{"formula": "reaction Co(NO)* → Co* + NO* on Co/Si-terminated CoSi(100) precovered with 15.4 Si per nm²", "case": "surface cell area 1.17 nm²", "xc": "r2SCAN+rVV10//rev-vdW-DF2", "remark": "this method puts whole depositions too far uphill; the surface itself rearranges; the layer rearranges into a higher form than its reference, and a lower one may exist; the slab's lower magnetic state isn't used", "energy of reaction with all species adsorbed separately [eV]": -1.15}
{"formula": "(111) surface of iridium with 25% of its fcc hollows occupied by oxygen in a 2×2 superstructure", "case": "P atom (in HP; bonded to H, and to O and 2 Ir of the surface) of reacted PH3 (split into HP (on Ir and O), OH (with O from the slab, with no bond to the surface) and H (on Ir)), surface concentration Γ = 0.98 nm⁻²", "xc": "r2SCAN+rVV10", "remark": "other products may be lower", "internuclear distance of the phosphorus-hydrogen bond [angstrom]": 1.41, "P–O bond length to the surface [angstrom]": 1.61, "distance from P to the nearest surface Ir atom [angstrom]": 2.22, "distance from P to the farthest surface Ir atom bonded to it [angstrom]": 2.26, "z coordinate relative to the highest non-hydrogen atom of the slab without adsorbate [angstrom]": 0.7}
{"formula": "the aqueous cleavage of the Si-Si bond of Si(OSiH3)2(SiH3)-SiH3 (a cluster model of silicon under its native oxide) by HF", "case": "3 further explicit waters, etchant at 1 mol/L, associative path", "xc": "B3LYP-D4/C-PCM", "remark": "this method missed its lab check", "increase in Gibbs energy at 25 °C across the pair of points setting the barrier in ωB97M-V [kJ mol⁻¹]": 105.9}
{"formula": "cluster of 5 Co atoms on TiN(111) where the next N layer is replaced in full by F", "case": "most stable configuration found, no reaction with the surface", "xc": "r2SCAN+rVV10", "remark": "this method missed its lab check; rests on an intact structure that is metastable against reacting with the surface; an idealized termination; the reference is hcp Co, though this method puts fcc lower", "E_f/atom, referenced to the bulk metal [eV]": 2.62}